Formula  Symmetry  System  Method  Remark  Result
Ga5NP3As  Imm2  (100) surface, 3.8 Å film  optB88-vdW  doubtful: it includes the strain energy of another functional's geometry  surface energy per unit area 0.68 J/m2
Al2Ru4NbTi  R-3m  Ru(Al)[0] center, cell size N_atoms = 32  DFT (PBEsol)  -  average nearest-neighbor outward relaxation at the defect site -0.007 Å; maximum change in position of a host atom 0.027 Å